Simulation summary

compound & system & functional & remark & local moment μ(H$_{2}$O) (within atomic spheres, t = 16.3 fs) [μ_B] & local moment μ(H$_{2}$O) (within atomic spheres, t = 31.3 fs) [μ_B] & local moment μ(H$_{2}$O) (within atomic spheres, t = 47.8 fs) [μ_B] & local moment μ(H$_{2}$O) (within atomic spheres, t = 65.09 fs) [μ_B] & local moment μ(H$_{2}$O) (within atomic spheres, t = 83.91 fs) [μ_B] & local moment μ(H$_{2}$O) (within atomic spheres, t = 104.91 fs) [μ_B] \\
\hline
OH-bearing amorphous SiO$_{2}$ in reconstructed form, with HCl added at 1.4 per nm² & recoil ejection of H2O from the surface, kick along the outward normal to the group H2O as a whole, which has no covalent bonds to the surface and whose O lies 2.30 Å below the highest atom, 1.45 nm² cell at 0 K, one trajectory after a recoil of 1.096 eV & r2SCAN molecular dynamics & may be off, as the trajectory didn't conserve energy well; a learned potential made the glass & 0.00 & 0.00 & 0.00 & 0.00 & 0.00 & 0.00 \\